r²SCAN predicts that a neutral Se-site vacancy in a sheet of VSe2 (calculated in a cell of 36 atoms) (remark: doubtful: the moment doesn't fit the electron count, so bands are partly filled on this k-mesh) has a cell spin magnetic moment of 9.864 μB and a maximum local spin moment of 1.038 μB.
GGA-PBEsol predicts that Co substituting for Pd in V2Pd (Fd-3m) (1 in 8) (remark: doubtful) has a cell spin magnetic moment of 1.538 μB.
r²SCAN predicts that substitutional Sn on the Al site in beta-Al2TiO5 (1 in every 12 substituted) (remark: doubtful) has a cell spin magnetic moment of 0.085 μB and a maximum local spin moment of 0.254 μB.
HSE12 gives substitutional Cs on the Ba site in K2NiF4-type Ba2ZrO4 (1 in every 10 substituted) (remark: doubtful) a cell spin magnetic moment of 1 μB.
r²SCAN gives substitutional Sn on the P site in monoclinic Cs3BP2 (C2/c) (1 in every 8 substituted) a cell spin magnetic moment of 1 μB and a maximum local spin moment of 0.264 μB.
r2SCAN+rVV10 predicts that substitutional Ga on the Sn site in rhombohedral TlSnCl3 (R-3) (1 in every 6 substituted) has a cell spin magnetic moment of 1 μB and a maximum local spin moment of 0.408 μB.
GGA-PBEsol predicts that substitutional Co on the Si site in pyrochlore-type In2Si2O7 (1 in every 8 substituted) has a cell spin magnetic moment of 1 μB and a maximum local spin moment of 0.684 μB.
BLYP+U gives substitutional Cu on the Mg site (site 3 of 3) in monoclinic Mg3Cd2Zn2O7 (Cm) (1 in every 9 substituted) a cell spin magnetic moment of 1 μB and a maximum local spin moment of 0.782 μB.
TM predicts that substitutional Sn on the Ga site (site 1 of 2) in rhombohedral Ga2PbBr6 (R3) (1 in every 8 substituted) has a cell spin magnetic moment of 1 μB and a maximum local spin moment of 0.288 μB.
WC gives Bi substituting for Sn in Ba3HfSn2O9 (P-3m1) (25% Bi) (remark: doubtful) a cell spin magnetic moment of 0.440 μB and a maximum local spin moment of 0.057 μB.
LDA predicts that Rh substituting for Ag in chalcopyrite AgAlS2 (I-42d) (1 in 10) has a cell spin magnetic moment of 2 μB and a maximum local spin moment of 1.313 μB.
GGA-PBEsol predicts that a neutral C vacancy (site 2 of 3) in SnSi5C6 (P-4m2) (48-atom cell) (remark: doubtful) has a cell spin magnetic moment of 0.334 μB and a maximum local spin moment of 0.020 μB.